Simulation summary

Crystal & System & Theory & Remark & ΔE$_{elec}$ of reaction [eV] & Gibbs free energy of reaction at 200 °C and 1 bar partial pressure of each gas [eV] & Gibbs free energy of reaction at 300 °C and 1 bar partial pressure of each gas [eV] & Gibbs free energy of reaction at 400 °C and 1 bar partial pressure of each gas [eV] \\
\hline
reaction Ru(C6H6)(tmm)(g) + 4 CH3CH2OH(g) → Ru(s) + 4 CH3CHO(g) + 5 C2H4(g) & tmm: trimethylenemethane & rev-vdW-DF2 & this method missed its lab check, putting depositions too far uphill & 3.05 & -0.92 & -1.63 & -2.33 \\
reaction MoCl$_{5}$(g) + 5/2 HCHO(g) → Mo(s) + 5/2 CO(g) + 5 HCl(g) & - & optB88-vdW//rev-vdW-DF2 & this method missed its lab check, putting depositions too far uphill & 1.95 & -0.98 & -1.50 & -2.02 \\
reaction Rh(acac)(cod)(g) + 53/4 O2(g) → Rh(s) + 13 CO2(g) + 7 H2(g) + 5/2 H2O(g) & acac: acetylacetonate, cod: 1,5-cyclooctadiene & r2SCAN+rVV10//rev-vdW-DF2 & this method missed its lab check, putting depositions too far uphill & -50.76 & -56.64 & -57.65 & -58.69 \\
reaction Ir(EtCp)(cod)(g) + 15 NH3(g) → Ir(s) + 15 HCN(g) + 51/2 H2(g) & cod: 1,5-cyclooctadiene & RPBE//rev-vdW-DF2 & this method missed its lab check, putting depositions too far uphill & 30.33 & 8.46 & 5.14 & 1.74 \\